First-principles data

1. PdIr3Ge2 in P-6m2: PET-OMat-S (machine-learned potential) (remark: without LO-TO splitting) top zone-centre optical mode 232 cm^-1
2. Hf4MoC2N3 in I4mm: PBEsol (remark: without LO-TO splitting) top zone-centre optical mode 705 cm^-1
3. MgCeNi2P2 in P-3m1: r2SCAN (remark: without LO-TO splitting) top zone-centre optical mode 340 cm^-1
4. CdZn6Se7 in R3m: PET-OMat-S (machine-learned potential) (remark: without LO-TO splitting) top zone-centre optical mode 228 cm^-1
5. Fe3 In1 in Pm-3n: PET-OMat-S (machine-learned potential) (remark: without LO-TO splitting) top zone-centre optical mode 255 cm^-1
6. Al1 Fe1 Ge1 in I4mm: PET-OMat-S (machine-learned potential) (remark: without LO-TO splitting) top zone-centre optical mode 384 cm^-1
7. Cd4Sb2Se in I4/mmm: PET-OMAD-S (machine-learned potential) (remark: without LO-TO splitting) top zone-centre optical mode 204 cm^-1
8. Cr2 Mo3 in P4/mmm: PET-OMat-S (machine-learned potential) (remark: without LO-TO splitting) top zone-centre optical mode 295 cm^-1
9. B4 N5 Sc1 in Imm2: PBEsol (remark: without LO-TO splitting) top zone-centre optical mode 1129 cm^-1
10. NbPd2Al in P63/mmc: PET-OMAD-S (machine-learned potential) (remark: without LO-TO splitting) top zone-centre optical mode 338 cm^-1
11. AuTaBr6 in R-3: SevenNet-0 (machine-learned potential) (remark: without LO-TO splitting) top zone-centre optical mode 208 cm^-1
12. CuFeSb in P4/nmm: rVV10 (remark: without LO-TO splitting) top zone-centre optical mode 235 cm^-1
13. I1 K1 O2 in C2/c: r2SCAN (remark: without LO-TO splitting) top zone-centre optical mode 703 cm^-1
14. CoPtRh3Al3 in P4mm: PBEsol (remark: without LO-TO splitting) top zone-centre optical mode 405 cm^-1
15. Mn3 Pb1 in Pm-3m: PET-OMat-S (machine-learned potential) (remark: not the ground state; without LO-TO splitting) top zone-centre optical mode 191 cm^-1
16. Ca2 I1 Sb1 in P3m1: LDA (remark: without LO-TO splitting) top zone-centre optical mode 222 cm^-1